Calculated properties

crystal	symmetry	theory	B0 [GPa]
ordered MgZnSn0.5Si0.5O4	No. 44	rigid-ion Morse (force field)	150